DFT results

r²SCAN run on amorphous 2:3:1 indium-gallium-zinc oxide, Zn atom (bonded to 3 O; to 4 O without the defect; 2.85 Å from the defect) at an O vacancy holding one H (charge +1; as H on metal; the missing O was bonded to 2 Ga and 1 Zn; nearest metals Ga at 1.7 Å, Zn at 2.2 Å, Ga at 2.2 Å, Zn at 2.8 Å and Ga at 3.2 Å) (remark: not checked against measurements; a learned potential made the glass; includes a lasting rearrangement of the glass; without the cell's charged background, about 0.2 eV higher per unit of positive charge; with the core hole its sign may differ) finished: initial-state Zn 1s core-level binding energy shift relative to the Zn average in the defect-free film = 0.13 eV, defect-induced initial-state shift in the Zn 1s binding energy of the same atom = 0.23 eV
r²SCAN run on amorphous In-Zn oxide (In:Zn = 1:2), Zn atom (bonded to 5 O; to 4 O without the defect; 3.44 Å from the defect) at an O vacancy (charge +2; the missing O was bonded to 2 In and 2 Zn; nearest metals Zn at 2.2 Å, In at 2.5 Å, Zn at 2.6 Å, In at 2.6 Å and Zn at 3.3 Å) (remark: not checked against measurements; a learned potential made the glass; without the cell's charged background, about 0.2 eV higher per unit of positive charge; with the core hole its sign may differ) finished: initial-state Zn 1s core-level binding energy shift relative to the Zn average in the defect-free film = -0.25 eV, defect-induced initial-state shift in the Zn 1s binding energy of the same atom = -0.03 eV
r²SCAN run on amorphous Ga-Zn-O with Ga:Zn = 1:5, Zn atom (bonded to 4 O; 3.75 Å from the defect) at interstitial H (charge +1; as a hydroxyl; nearest metals Zn at 2.3 Å, Zn at 2.3 Å, Zn at 2.4 Å, Zn at 2.6 Å and Zn at 2.9 Å) (remark: not checked against measurements; a learned potential made the glass; without the cell's charged background, about 0.2 eV higher per unit of positive charge; with the core hole its sign may differ) finished: initial-state Zn 1s core-level binding energy shift relative to the Zn average in the defect-free film = 0.34 eV, defect-induced initial-state shift in the Zn 1s binding energy of the same atom = 0.04 eV
r²SCAN run on amorphous 5:1:6 indium-gallium-zinc oxide, Zn atom (bonded to 4 O; 3.93 Å from the defect) at an O vacancy holding one H (charge -1; as H on metal; the missing O was bonded to 2 In and 1 Ga; nearest metals Ga at 1.6 Å, In at 1.7 Å, In at 2.4 Å, Zn at 3.3 Å and Zn at 3.7 Å) (remark: not checked against measurements; a learned potential made the glass; it may ionize in a larger cell; metals trap two of the electrons, and in HSE06 such forms are almost never as stable as charge +1; without the cell's charged background, about 0.2 eV higher per unit of positive charge; with the core hole its sign may differ) finished: initial-state Zn 1s core-level binding energy shift relative to the Zn average in the defect-free film = 0.02 eV, defect-induced initial-state shift in the Zn 1s binding energy of the same atom = -0.26 eV
r²SCAN run on amorphous In-Zn-O with In:Zn = 1:5, Zn atom (bonded to 4 O; 2.93 Å from the defect) at interstitial H (charge -1; as H on metal; nearest metals Zn at 1.7 Å, Zn at 1.7 Å, Zn at 2.9 Å, Zn at 3.1 Å and Zn at 3.2 Å) (remark: not checked against measurements; a learned potential made the glass; usually not the lowest form at this charge; without the cell's charged background, about 0.2 eV higher per unit of positive charge; with the core hole its sign may differ) finished: initial-state Zn 1s core-level binding energy shift relative to the Zn average in the defect-free film = -0.37 eV, defect-induced initial-state shift in the Zn 1s binding energy of the same atom = 0.04 eV
r²SCAN run on amorphous 3:2:1 indium-gallium-zinc oxide, Zn atom (bonded to 4 O; to 5 O without the defect; 3.63 Å from the defect) at interstitial H (charge +1; as a hydroxyl; nearest metals Zn at 2.4 Å, In at 2.6 Å, Zn at 2.8 Å, Ga at 3.2 Å and Ga at 3.4 Å) (remark: not checked against measurements; a learned potential made the glass; without the cell's charged background, about 0.2 eV higher per unit of positive charge; with the core hole its sign may differ) finished: initial-state Zn 1s core-level binding energy shift relative to the Zn average in the defect-free film = -0.35 eV, defect-induced initial-state shift in the Zn 1s binding energy of the same atom = -0.21 eV
r²SCAN run on a-InGaZnO4 cooled at a rate of 270 × 10¹² K/s, Zn atom (with a share of the trapped electrons; neighbours O at 1.90, 1.96 and 2.00 Å; nearest metal Ga at 2.53 Å; 1.83 Å from the defect) at an O vacancy with one H 2.1 Å away (charge -1; as H on metal; the missing O was bonded to 1 Ga and 3 Zn; the metals nearest to the vacant site are Ga at 1.7 Å, Zn at 1.8 Å, Zn at 2.0 Å, Zn at 2.6 Å and Zn at 2.7 Å) (remark: not checked against measurements; a learned potential made the glass; it may ionize in a larger cell; metals trap two of the electrons, and in HSE06 such forms are almost never as stable as charge +1; includes a lasting rearrangement of the glass; without the cell's charged background, about 0.2 eV higher per unit of positive charge; with the core hole its sign may differ) finished: initial-state Zn 1s core-level binding energy shift relative to the Zn average in the defect-free film = 0.12 eV, defect-induced initial-state shift in the Zn 1s binding energy of the same atom = 0.84 eV
r²SCAN run on amorphous In-Ga-Zn oxide (In:Ga:Zn = 1:1:2), Zn atom (bonded to 5 O; 2.92 Å from the defect) at an O vacancy holding one H (charge +1; as H on metal; the missing O was bonded to 1 In, 1 Ga and 2 Zn; nearest metals Ga at 1.8 Å, Zn at 2.2 Å, In at 2.5 Å, Zn at 2.9 Å and Ga at 3.2 Å) (remark: not checked against measurements; a learned potential made the glass; without the cell's charged background, about 0.2 eV higher per unit of positive charge; with the core hole its sign may differ) finished: initial-state Zn 1s core-level binding energy shift relative to the Zn average in the defect-free film = 0.04 eV, defect-induced initial-state shift in the Zn 1s binding energy of the same atom = -0.10 eV